When m-phase HfO2 (P21/c) containing scandium at 12.5% and niobium at 12.5% of all cations (stress-free, one quasi-random Hf24Sc4Nb4O64 cell) is calculated with DFT-HSE06 (remark: not checked against measurements), the pseudocubic short-axis length is 5.100 Å, the intermediate pseudocubic lattice parameter is 5.149 Å and the largest of the three pseudocubic cell lengths is 5.283 Å.
We ran DFT-r2SCAN on Si-doped antipolar orthorhombic Pbca Hf0.5Zr0.5O2 with 6.25% of the cation sites occupied by Si (clamped to the polar phase's (001) plane at -1% biaxial strain, in its own lowest orientation, one quasi-random Hf15Zr15Si2O64 cell) (remark: not checked against measurements) and found that its pseudocubic short-axis length is 4.984 Å, its intermediate pseudocubic lattice parameter is 5.066 Å and its largest of the three pseudocubic cell lengths is 5.267 Å.
We ran DFT-r2SCAN on polar Pca2₁ ZrO2 containing Gd on 6.25% of cation sites together with compensating O-site vacancies on 1.56% of O sites (clamped to the polar phase's (111) plane at -1% biaxial strain, in its own lowest orientation, one quasi-random Zr30Gd2O63 cell) (remark: not checked against measurements) and found that its pseudocubic short-axis length is 5.089 Å, its intermediate pseudocubic lattice parameter is 5.129 Å and its largest of the three pseudocubic cell lengths is 5.266 Å.
When tetragonal (P42/nmc) ZrO2 with Ge on 3.12% of the cation sites and Ti on 3.12% of the cation sites (stress-free, one quasi-random Zr30GeTiO64 cell) is calculated with DFT (LDA) (remark: not checked against measurements), the pseudocubic short-axis length is 5.020 Å, the intermediate pseudocubic lattice parameter is 5.033 Å and the largest of the three pseudocubic cell lengths is 5.097 Å.
We ran DFT-PBEsol on charge-compensated Ba-doped HfO2, space group Pbcn (No. 60), 3.12% cation-site doping, 1.56% of O sites vacant (clamped to the polar phase's (001) plane at +1% biaxial strain, in its own lowest orientation, one quasi-random Hf31BaO63 cell) (remark: not checked against measurements) and found that its pseudocubic short-axis length is 5.071 Å, its intermediate pseudocubic lattice parameter is 5.301 Å and its largest of the three pseudocubic cell lengths is 5.566 Å.
When antipolar orthorhombic (Pbca) Hf0.5Zr0.5O2 with Yb on 12.5% of the cation sites and compensating vacancies on 3.12% of the O sites (stress-free, one quasi-random Hf14Zr14Yb4O62 cell) is calculated with DFT (LDA) (remark: not checked against measurements), the pseudocubic short-axis length is 5.008 Å, the intermediate pseudocubic lattice parameter is 5.066 Å and the largest of the three pseudocubic cell lengths is 5.196 Å.
We ran r²SCAN+rVV10 on monoclinic P21/c ZrO2 with 12.5% cation-site Fe doping and 3.12% of O sites vacant for charge compensation (stress-free, one quasi-random Zr28Fe4O62 cell) (remark: not checked against measurements) and found that its pseudocubic short-axis length is 5.094 Å, its intermediate pseudocubic lattice parameter is 5.206 Å and its largest of the three pseudocubic cell lengths is 5.257 Å.
We ran r²SCAN+rVV10 on tetragonal P42/nmc HfO2 with Ni substituting 3.12% of the cation sites and charge-compensating vacancies on 1.56% of the O sites (stress-free, one quasi-random Hf31NiO63 cell) (remark: not checked against measurements; the tetragonal cell is distorted, and is tetragonal only on average) and found that its pseudocubic short-axis length is 5.057 Å, its intermediate pseudocubic lattice parameter is 5.058 Å and its largest of the three pseudocubic cell lengths is 5.158 Å.
When tetragonal (P42/nmc) ZrO2 with Gd on 12.5% of the cation sites and compensating vacancies on 3.12% of the O sites (clamped to the polar phase's (111) plane at +2% biaxial strain, in its own lowest orientation, one quasi-random Zr28Gd4O62 cell) is calculated with DFT-r2SCAN (remark: not checked against measurements; the tetragonal cell is distorted, and is tetragonal only on average), the pseudocubic short-axis length is 5.191 Å, the intermediate pseudocubic lattice parameter is 5.200 Å and the largest of the three pseudocubic cell lengths is 5.249 Å.
We ran r²SCAN+rVV10 on tetragonal P42/nmc Hf0.5Zr0.5O2 co-doped with Y on 3.12% of cation sites and H on 1.56% of anion sites (stress-free, one quasi-random Zr16Hf15YO63H cell) (remark: not checked against measurements) and found that its pseudocubic short-axis length is 5.071 Å, its intermediate pseudocubic lattice parameter is 5.072 Å and its largest of the three pseudocubic cell lengths is 5.190 Å.
We ran r²SCAN+rVV10 on monoclinic (P21/c) Hf0.5Zr0.5O2 with Lu on 6.25% of the cation sites and compensating vacancies on 1.56% of the O sites (clamped to the polar phase's (001) plane at -2% biaxial strain, in its own lowest orientation, one quasi-random Hf15Zr15Lu2O63 cell) (remark: not checked against measurements) and found that its pseudocubic short-axis length is 4.950 Å, its intermediate pseudocubic lattice parameter is 5.150 Å and its largest of the three pseudocubic cell lengths is 5.366 Å.
We ran DFT-PBEsol on tetragonal P42/nmc Hf0.5Zr0.5O2 with Ca substituting 3.12% of the cation sites and charge-compensating vacancies on 1.56% of the O sites (clamped to the polar phase's (111) plane at -1% biaxial strain, in its own lowest orientation, one quasi-random Zr16Hf15CaO63 cell) (remark: not checked against measurements; the tetragonal cell is distorted, and is tetragonal only on average) and found that its pseudocubic short-axis length is 5.087 Å, its intermediate pseudocubic lattice parameter is 5.097 Å and its largest of the three pseudocubic cell lengths is 5.144 Å.